Computed values

triclinic C₂₄H₂₀I₈N₂ (P1̄)
functional: r2SCAN+rVV10
mean Bader atomic volume of carbon: 10.3 Å^3
mean Bader atomic volume of hydrogen: 6.2 Å^3
mean Bader atomic volume of nitrogen: 11.1 Å^3
mean Bader atomic volume of iodine: 47.1 Å^3

trigonal TlCdPaBr₆ (P3̄1c)
functional: r2SCAN+rVV10
average net Bader charge per Tl atom: 0.69 e
average net Bader charge per Cd atom: 0.79 e
average net Bader charge per Pa atom: 2.25 e
average net Bader charge per Br atom: -0.62 e

C6H11O5N (P1)
functional: r2SCAN+rVV10 shifted to the HSE06 gap
long-wavelength refractive index: 1.59
electronic dielectric constant: 2.53
refractive index at a wavelength of 589 nm: 1.60
static electronic birefringence: 0.082
birefringence at a wavelength of 589 nm: 0.086
Abbe's number: 71

tetragonal MgFeP (P4/nmm)
functional: r²SCAN
remark: metallic, and in good metals electrons carry most of the heat
K/G: 1.56
P-wave velocity V_P: 6.85 km s⁻¹
transverse wave speed c_T: 4.03 km s⁻¹
average elastic wave velocity v_m: 4.46 km s⁻¹
Θ_D: 541 K
κ_min: 1.4 W m-1 K-1

monoclinic Na₃NpF₇ (Cm)
functional: HSE06
computed VBM–CBM gap: 4.20 eV

tetragonal Sr₅Cu₂O₈ (I4/mmm)
functional: r²SCAN
electric field gradient V_zz at Cu: -9.67 ×10²¹ V/m²
EFG asymmetry (Cu): 0.00
Cu NQCC (absolute value): 51.5 MHz
highest nuclear quadrupole resonance frequency of copper: 25.7 MHz
electric field gradient V_zz at O: 12.7 ×10²¹ V/m²
EFG asymmetry (O): 0.26

RbNbMoO6 (P3)
functional: r2SCAN shifted to the HSE06 gap
ordinary-ray index of refraction at a wavelength of 589 nm: 2.12
index of refraction for c-polarized light (589 nm): 1.85

orthorhombic CaMgAl (Amm2)
functional: r²SCAN
unscreened Drude plasma energy: 3.61 eV
lowest of the three principal unscreened plasma energies: 2.71 eV
lowest volume plasmon energy E_p: 11.58 eV
localised surface plasmon Q factor (−ε_1/ε_2) for 633 nm light: 0.99
solar absorptance of an opaque sample: 29 %
visible light transmission (VLT) through a 10 nm film: 31 %

Ba3Sr2Au4Zn2 (P-3m1)
functional: r2SCAN+rVV10
bulk modulus B_0: 31 GPa

orthorhombic Mg₂Pd₂In (Fdd2)
functional: r²SCAN
reflectance at 450 nm: 63 %
reflectance at 550 nm: 69 %
reflectance at 633 nm: 71 %
reflectance at 650 nm: 71 %

trigonal TiCrGeC (P3̄m1)
functional: r²SCAN
optical dielectric constant (real part, 633 nm): 5.0
imaginary part of the dielectric function at 633 nm: 21

monoclinic Cu₃NiCl₈ (C2/m)
functional: r2SCAN+U+rVV10
CBM effective mass: 3.30 m_0

Pd6SnSb2 (P-62m)
functional: r²SCAN
reflectance at 450 nm: 45 %
reflectance at 550 nm: 55 %
reflectance at 633 nm: 59 %
reflectance at 650 nm: 59 %

monoclinic SrGe(AsO₄)₂ (C2/m)
functional: r²SCAN
enthalpy of formation: -1.88 eV/atom

tetragonal TiTaNiPd (P4mm)
functional: r²SCAN
width of the hyperbolic region: 0.00 eV
average interband contribution to Im(ε) in the 800–2500 nm range: 36

tetragonal ordered BaAu₂Ge₀.₅Si₁.₅ (P4̄m2)
functional: r²SCAN
width of the hyperbolic region: 0.00 eV
average interband contribution to Im(ε) in the 800–2500 nm range: 27